DFT results

MoN2Ti (space group No. 62)
functional: r²SCAN
ΔEf: -1.1 eV per atom

GaAlSb2 (space group I-42d), (102) surface
functional: r²SCAN+rVV10
surface energy γ: 0.7 J/m²

(10-1) Cu4Mo5O17 surface (space group No. 2)
functional: r²SCAN
surface energy γ: 0.5 J/m²

(116) Al2Ni surface (space group No. 139), spin polarization neglected
functional: r²SCAN
surface energy γ: 1.8 J/m²